Calculated properties

At the r2SCAN + spin-orbit coupling level, FeVLiSi (No. 216) shows a r2SCAN gap with the coupling of 0.57 eV.
At the r2SCAN + spin-orbit coupling level, AgBa2LiP2 (No. 187) shows a r2SCAN gap with the coupling of 0.79 eV.
According to r2SCAN + spin-orbit coupling, AlBiO4 (No. 65) has a r2SCAN gap with the coupling of 0.49 eV.
At the r2SCAN + spin-orbit coupling level, InZn2AgS4 (No. 121) shows a r2SCAN gap with the coupling of 1.51 eV. In experiments on Ag0.5In0.5ZnS2 (alloy), the optical gap is 1.95 eV (solid solution of ZnS and AgInS2).
At the r2SCAN + spin-orbit coupling level, RhBa8As3Br4 (No. 166) shows a r2SCAN gap with the coupling of 1.67 eV.
According to r2SCAN + spin-orbit coupling, TiCa7N6 (No. 72) has a r2SCAN gap with the coupling of 1.68 eV.
At the r2SCAN + spin-orbit coupling level, ordered Rb0.5Li0.5SrBr3 (No. 146) shows a r2SCAN gap with the coupling of 5.08 eV.
According to r2SCAN + spin-orbit coupling, AsP5 (No. 8) has a r2SCAN gap with the coupling of 0.41 eV.
According to r2SCAN + spin-orbit coupling, MgTl2KF5 (No. 71) has a r2SCAN gap with the coupling of 3.73 eV.
According to r2SCAN + spin-orbit coupling, ZnHPO4·H2O (P-1) has a r2SCAN gap with the coupling of 4.99 eV.
According to r2SCAN + spin-orbit coupling, K3BF6 (No. 36) has a r2SCAN gap with the coupling of 6.46 eV.
According to r2SCAN + spin-orbit coupling, ZrO2 (Pbca) has a r2SCAN gap with the coupling of 4.37 eV. In experiments on ZrO2 (phase not stated), the band gap is 5.7 eV (approximate).